At the OFR2 level, TiRhPt (P6_3/mmc, #194) shows a density of states within about 0.2 eV of the Fermi level of 0.715 states/eV per atom.

At the PBEsol+SOC level, CaAl2S4 (I422, #97) shows a volume of 21.2 Å³/atom.

At the rev-vdW-DF2 level, Y2HfN3 (P-3m1) shows a density of states within about 0.2 eV of the Fermi level of 0.186 states/eV per atom.

According to BEEF-vdW, RbCl2F (P4/mmm, #123) (uniaxial [100] strain of +1%) (remark: without LO-TO splitting) has a highest zone-center phonon frequency of 421 cm-1.